Computed values

Formula; Space group; System; Method; Result
FeNi9Ga2; P4/mmm; (113) surface; r2SCAN; "E_ads(H) from r2SCAN -0.80 eV; ΔE_ads(CO) at the r²SCAN level -1.86 eV; E_ads(H) − E_ads(CO) (r²SCAN) 1.06 eV"
SrMg8Ag4; I4/mmm; -; r2SCAN; "E_ads(H) from r2SCAN -0.563 eV; ΔE_ads(CO) at the r²SCAN level -1.37 eV; E_ads(H) − E_ads(CO) (r²SCAN) 0.81 eV"
NbW8; I4/mmm; -; r2SCAN; "E_ads(H) from r2SCAN -1.06 eV; r2SCAN adsorption energy of H relative to that of Cl 1.34 eV"
Lu3Cu3Ga8; Immm; (001) surface; r2SCAN; "E_ads(H) from r2SCAN -0.293 eV; ΔE_ads(CO) at the r²SCAN level -1.62 eV; E_ads(H) − E_ads(CO) (r²SCAN) 1.33 eV"
La5Ir2O12; C2/m; (11-2) surface; r2SCAN; E_ads(H) from r2SCAN -1.006 eV
Mn5Ga3; Cmmm; (221) surface; r2SCAN; "E_ads(H) from r2SCAN -0.81 eV; E_ads(N) from r2SCAN -1.03 eV; r2SCAN adsorption energy of H relative to that of N 0.22 eV"
Mg2RhIn5; Cmcm; (021) surface; r2SCAN; E_ads(H) from r2SCAN -0.52 eV
CaYCuAs2; P6_3mc; (11-20) surface; r2SCAN; "E_ads(H) from r2SCAN -0.14 eV; ΔE_ads(CH3) at the r²SCAN level 0.62 eV; E_ads(H) − E_ads(CH3) (r²SCAN) -0.77 eV"
Zn2Ni3SbO8; P4_332; (100) surface, slab: large; r2SCAN; "E_ads(H) from r2SCAN -1.10 eV; E_ads(S) from r2SCAN 0.66 eV; r2SCAN adsorption energy of H relative to that of S -1.76 eV"
ErMoC2; Pnma; (101) surface; r2SCAN; E_ads(H) from r2SCAN -1.20 eV
Ba3Ru2O9; R-3m; (10-14) surface, slab: large; r2SCAN; "E_ads(H) from r2SCAN -1.74 eV; E_ads(S) from r2SCAN -0.05 eV; r2SCAN adsorption energy of H relative to that of S -1.69 eV"
La2Ni4ZnSi3; P-4m2; (112) surface; r2SCAN; "E_ads(H) from r2SCAN -0.70 eV; E_ads(S) from r2SCAN -2.376 eV; r2SCAN adsorption energy of H relative to that of S 1.67 eV"
Th2Au2Cd; P4/mbm; (201) surface, slab: large; r2SCAN; "E_ads(H) from r2SCAN -0.81 eV; ΔE_ads(CO) at the r²SCAN level -2.03 eV; E_ads(H) − E_ads(CO) (r²SCAN) 1.22 eV"
SmNiIn; P-62m; (11-21) surface; r2SCAN; "E_ads(H) from r2SCAN -0.771 eV; ΔE_ads(CO) at the r²SCAN level -1.76 eV; E_ads(H) − E_ads(CO) (r²SCAN) 0.99 eV"
La4Ir6O19; I23; (110) surface; r2SCAN; "E_ads(H) from r2SCAN -1.65 eV; ΔE_ads(CH3) at the r²SCAN level -0.49 eV; E_ads(H) − E_ads(CH3) (r²SCAN) -1.16 eV"
HoRhZn; Pnma; (210) surface; r2SCAN; "E_ads(H) from r2SCAN -0.54 eV; E_ads(S) from r2SCAN -2.181 eV; r2SCAN adsorption energy of H relative to that of S 1.64 eV"